First-principles data

Crystal & Symmetry & System & Theory & Result \\
\hline
RhNiP & P4/nmm & - & DFT (PBEsol) & resistivity from phonons at 300 K (in the basal plane) 15.58 μΩ cm; resistivity from phonons at 300 K (along c) 17.48 μΩ cm; electron-phonon coupling constant λ 0.143; electrons' mean free path at 300 K 19.72 nm \\
orthorhombic Al5NP4 & Imm2, #44 & - & DFT (PBEsol) & bulk modulus 97 GPa \\
tetragonal ScInOSe2 & P4/nmm, #129 & - & hybrid DFT (HSE06) & elastic Debye temperature 238.8 K \\
orthorhombic Zr2CN & Pmma, #51 & - & DFT (PBEsol) & volume 12.2 Å³/atom \\
triclinic Sn3SiS4Te4 & P1, #1 & - & rVV10 & energy of formation -0.25 eV/atom \\
monoclinic KNaZn3O4 & Cm, #8 & - & DFT (r2SCAN) & calculated smallest direct gap 1.704 eV \\
Pb2GeSn & Pmm2 & - & hybrid DFT (HSE06) & density of states within about 0.2 eV of the Fermi level 0.200 states/eV per atom \\
rhombohedral MgLu2HfO6 & R-3, #148 & - & DFT (r2SCAN) & calculated smallest direct gap 4.968 eV \\
W2IrRu & Cmmm & - & DFT (r2SCAN) & density 18.53 g/cm³; mean distance to the nearest neighbour 2.750 Å; lattice constant a 5.541 Å; lattice constant b 7.724 Å; lattice constant c 2.768 Å; mean distance from the Ru site to its 12 nearest neighbours 2.756 Å \\
Ca2IrPtN2 & Pmmm & - & revTPSS & energy of formation -0.59 eV/atom \\
tetragonal Rb2SeCl4IBr & I4mm, #107 & +2.4% biaxial strain in the (110) plane, other dimensions held & PBEsol+D3(BJ) & energy relative to the unstrained cell 2.640 meV/atom; mean in-plane stress, positive in tension 0.901 GPa \\
tetragonal rubidium hydrogen sulfide & I4/m, #87 & - & r2SCAN+D3(BJ) & lowest optical phonon at the zone centre (negative if imaginary) 50.42 cm⁻¹; mean electronic relative permittivity 3.186; long-wavelength refractive index (mean over directions) 1.785; birefringence (extraordinary less ordinary index) -0.070 \\